Simulation summary

At the DFT-PBEsol level, CdZnSn2O6 (R3) shows a CBM effective mass of 0.18 m₀.
According to PBE+D3, AuNaCs₂Cl₆ (I4/mmm) (pressure: 1.5 GPa) has a CBM effective mass of 1.30 m₀.
According to PBE+D3(BJ), Al4Se3S (P3m1) has a CBM effective mass of 0.68 m₀.
According to DFT-PBE, a 2D slab of In₂SeS has a CBM effective mass of 0.21 m₀.
At the rev-vdW-DF2 level, WMo3Te8 (Imm2) (+0.5% uniaxial strain along [100]) (remark: doubtful: the k-points may have missed a band edge, or a crossing of bands) shows a CBM effective mass of 0.50 m₀.
At the DFT-PBEsol level, 8H-silicon carbide (-4.5% axial strain along [0001] at fixed cross-section) shows a CBM effective mass of 0.38 m₀. In experiments on unstrained SiC (α, P63mc), the electron mass is 0.62 m_e (weighted average over directions).
At the mBJ level, AgCsF₂ (R3̄m) shows a CBM effective mass of 0.57 m₀.
According to PBE+D3(BJ), 3R-MoSSe (under biaxial strain of -2% in the (0001) plane) has a CBM effective mass of 0.49 m₀.
At the DFT-PBEsol level, ScInO₃ (P6₃/mmc) shows a CBM effective mass of 0.30 m₀.
According to DFT-PBE, Ge₃SiO₈ (P2) (under biaxial strain of +1% in the (001) plane) has a CBM effective mass of 0.24 m₀.
At the PBE+D3 level, GaIn₃Te₄ (P3m1) (under biaxial strain of -2% in the (0001) plane) shows a CBM effective mass of 0.07 m₀.
At the DFT-PBE level, SnSiO₄ (P2₁) (under biaxial strain of -0.5% in the (010) plane) shows a CBM effective mass of 0.53 m₀.
According to DFT-PBE, Rb2Na2Se3S3 (Cm) has a CBM effective mass of 0.34 m₀.
According to DFT-PBEsol, rutile titanium dioxide (remark: doubtful) has a CBM effective mass of 0.83 m₀. Experimentally, TiO2 (anatase, I41/amd) has an electron mass of 1 m_e (single crystal).
According to DFT-r2SCAN, InMgSe₂I (P2/m) has a CBM effective mass of 0.17 m₀.
At the optB88-vdW level, a 2D slab of ZrSSe shows a CBM effective mass of 0.43 m₀.